Calculated properties

LAK predicts that orthorhombic Au3 Ca2 Si1 (space group Pmm2) has a density of electronic states g(E) within roughly 0.2 eV on either side of the Fermi level of 0.327 states/eV per atom. mBEEF predicts that orthorhombic Mo3 Ti1 (space group Immm) has a density of electronic states g(E) within roughly 0.2 eV on either side of the Fermi level of 0.619 states/eV per atom and a Fermi velocity averaged over the Fermi surface of 5.166 10⁵ m/s. GGA-PBEsol gives trigonal N1 Sc1 Sn1 Ti1 (space group P-3m1) a density of electronic states g(E) within roughly 0.2 eV on either side of the Fermi level of 0.474 states/eV per atom, a Voigt–Reuss–Hill shear modulus of 86.45 GPa, a VRH-averaged elastic modulus E of 213.1 GPa, a second-order elastic constant C$_{11}$ of 249.2 GPa, a second-order elastic constant C$_{12}$ of 81.89 GPa and a second-order elastic constant C$_{13}$ of 69.21 GPa. GGA-PBEsol gives orthorhombic Ni2 Sn1 Ta2 (space group Cmmm) (lattice fixed to that of Zr$_{2}$Ni$_{2}$Sn) a density of electronic states g(E) within roughly 0.2 eV on either side of the Fermi level of 1.016 states/eV per atom. DFT-LDA gives trigonal Pt3 S1 Se4 Te1 (space group P3m1) (biaxially strained by +2% in the (0001) plane) a density of electronic states g(E) within roughly 0.2 eV on either side of the Fermi level of 0.338 states/eV per atom. GGA-PBEsol gives PbGe (space group Cm) (on the lattice of SnGe) a density of electronic states g(E) within roughly 0.2 eV on either side of the Fermi level of 0.370 states/eV per atom. DFT-LDA predicts that cubic Ir1 W3 (space group Pm-3n) has a density of electronic states g(E) within roughly 0.2 eV on either side of the Fermi level of 0.979 states/eV per atom. HSE06 hybrid DFT predicts that rhombohedral C2 Nb1 Si1 (space group R3m) has a density of electronic states g(E) within roughly 0.2 eV on either side of the Fermi level of 0.353 states/eV per atom and a Fermi velocity averaged over the Fermi surface of 3.930 10⁵ m/s. HSE06 hybrid DFT gives half-Heusler MgAuSn a density of electronic states g(E) within roughly 0.2 eV on either side of the Fermi level of 0.302 states/eV per atom and a Fermi velocity averaged over the Fermi surface of 11.59 10⁵ m/s. LDA (VWN)+SOC gives Zn2Ni3Si (space group R-3m) a density of electronic states g(E) within roughly 0.2 eV on either side of the Fermi level of 0.353 states/eV per atom. HSE06 hybrid DFT predicts that YCuPb5 (space group P4/mmm) has a density of electronic states g(E) within roughly 0.2 eV on either side of the Fermi level of 0.411 states/eV per atom, a second-order elastic constant C$_{11}$ of 56.25 GPa, a second-order elastic constant C$_{12}$ of 49.74 GPa, a second-order elastic constant C$_{13}$ of 50.88 GPa, a second-order elastic constant C$_{33}$ of 50.98 GPa and a second-order elastic constant C$_{44}$ of -0.37 GPa. vdW-DF2 predicts that tetragonal Mn8 Pd1 (space group I4/mmm) (lattice fixed to that of PdNi$_{8}$) has a density of electronic states g(E) within roughly 0.2 eV on either side of the Fermi level of 1.460 states/eV per atom. WC predicts that CaLi2In (space group Fm-3m) has a density of electronic states g(E) within roughly 0.2 eV on either side of the Fermi level of 0.664 states/eV per atom and a Fermi velocity averaged over the Fermi surface of 4.026 10⁵ m/s. r2SCAN+SOC gives tetragonal Mo8 W1 (space group I4/mmm) (under biaxial strain of +3.6% in the (100) plane, other dimensions fixed) a density of electronic states g(E) within roughly 0.2 eV on either side of the Fermi level of 0.560 states/eV per atom. revTPSS predicts that tetragonal Ta3 W2 (space group I4/mmm) has a density of electronic states g(E) within roughly 0.2 eV on either side of the Fermi level of 0.877 states/eV per atom. N12 predicts that stannite Cu$_{2}$MnSnSe$_{4}$ (space group I-42m) (biaxially strained by -1% in the (001) plane) has a density of electronic states g(E) within roughly 0.2 eV on either side of the Fermi level of 0.244 states/eV per atom, a spin polarization P close to the Fermi level of 17.90 %, a largest atomic spin magnetic moment of 3.878 μ_B, a strain energy of 1.109 meV atom⁻¹ and an average in-plane normal stress (+ tensile, − compressive) of -0.670 GPa. GGA-PBEsol predicts that rhombohedral C2 Nb2 Ti1 (space group R-3m) has a density of electronic states g(E) within roughly 0.2 eV on either side of the Fermi level of 0.293 states/eV per atom, a Voigt–Reuss–Hill shear modulus of 133.8 GPa, a VRH-averaged elastic modulus E of 338.2 GPa, a second-order elastic constant C$_{11}$ of 444.8 GPa, a second-order elastic constant C$_{12}$ of 125.0 GPa and a second-order elastic constant C$_{13}$ of 138.2 GPa. AM05 gives InGa2BSb4 (space group Pm) (+2% biaxial strain in the (001) plane) (remark: doubtful: the average over energy may be far from the value at the Fermi level itself, and can even change the other way) a density of electronic states g(E) within roughly 0.2 eV on either side of the Fermi level of 0.067 states/eV per atom. HISS predicts that orthorhombic As3 S1 Sc4 (space group Cmmm) (biaxially strained by -1% in the (001) plane) has a density of electronic states g(E) within roughly 0.2 eV on either side of the Fermi level of 0.194 states/eV per atom, a strain energy of 2.645 meV atom⁻¹ and an average in-plane normal stress (+ tensile, − compressive) of -2.199 GPa. GGA-PBEsol predicts that rhombohedral Cu3 Rh2 (space group R-3m) (biaxially strained by +0.5% in the (0001) plane) has a density of electronic states g(E) within roughly 0.2 eV on either side of the Fermi level of 0.865 states/eV per atom, a strain energy of 0.883 meV atom⁻¹ and an average in-plane normal stress (+ tensile, − compressive) of 2.026 GPa. HSE06 hybrid DFT predicts that orthorhombic Au1 Ta3 (space group Cmmm) has a density of electronic states g(E) within roughly 0.2 eV on either side of the Fermi level of 0.615 states/eV per atom and a Fermi velocity averaged over the Fermi surface of 5.281 10⁵ m/s. r2SCAN meta-GGA gives LaCu2HgSi (space group I4mm) (on the lattice of LaZn2HgSi) a density of electronic states g(E) within roughly 0.2 eV on either side of the Fermi level of 0.487 states/eV per atom. TASK predicts that MoRhNi (space group P63/mmc) has a density of electronic states g(E) within roughly 0.2 eV on either side of the Fermi level of 0.907 states/eV per atom, a spin polarization P close to the Fermi level of 62.14 % and a largest atomic spin magnetic moment of 0.693 μ_B. M11-L gives Zr3N2 (space group R3m) a density of electronic states g(E) within roughly 0.2 eV on either side of the Fermi level of 0.573 states/eV per atom. r2SCAN meta-GGA predicts that TiAl3-type TaPd$_{3}$ (biaxially strained by +3% in the (001) plane) has a density of electronic states g(E) within roughly 0.2 eV on either side of the Fermi level of 0.372 states/eV per atom, a Fermi velocity averaged over the Fermi surface of 5.258 10⁵ m/s, a strain energy of 24.89 meV atom⁻¹ and an average in-plane normal stress (+ tensile, − compressive) of 8.027 GPa. r2SCAN meta-GGA predicts that orthorhombic Mo1 W3 (space group Cmmm) has a density of electronic states g(E) within roughly 0.2 eV on either side of the Fermi level of 0.442 states/eV per atom and a Fermi velocity averaged over the Fermi surface of 7.747 10⁵ m/s. HSE06 hybrid DFT predicts that MgHg4O5 (space group I4/m) (on the lattice of MgCd4O5) has a density of electronic states g(E) within roughly 0.2 eV on either side of the Fermi level of 0.169 states/eV per atom. GAM predicts that tetragonal Cu1 Ga2 Ru1 (space group P4/mmm) has a density of electronic states g(E) within roughly 0.2 eV on either side of the Fermi level of 0.460 states/eV per atom and a Fermi velocity averaged over the Fermi surface of 5.558 10⁵ m/s. vdW-DF-cx predicts that tetragonal Cr1 Cu2 Pd1 (space group P4/mmm) has a density of electronic states g(E) within roughly 0.2 eV on either side of the Fermi level of 0.627 states/eV per atom, a Fermi velocity averaged over the Fermi surface of 3.268 10⁵ m/s, a spin polarization P close to the Fermi level of 69.43 % and a largest atomic spin magnetic moment of 3.324 μ_B. MS2 gives NbIrTiAl (space group F-43m) (remark: not the ground state) a density of electronic states g(E) within roughly 0.2 eV on either side of the Fermi level of 0.618 states/eV per atom, a Fermi velocity averaged over the Fermi surface of 2.384 10⁵ m/s, a spin polarization P close to the Fermi level of 1.36 % and a largest atomic spin magnetic moment of 1.583 μ_B. HISS predicts that trigonal C3 Si1 Ti1 W1 (space group P3m1) has a density of electronic states g(E) within roughly 0.2 eV on either side of the Fermi level of 0.264 states/eV per atom. PBEsol+SOC predicts that XA-type Fe$_{2}$CoSi (under biaxial strain of +1.5% in the (001) plane, other dimensions fixed) has a density of electronic states g(E) within roughly 0.2 eV on either side of the Fermi level of 0.449 states/eV per atom, a largest atomic spin magnetic moment of 2.626 μ_B and a largest magnitude of the atomic orbital moment μ$_{L}$ of 0.049 μ_B.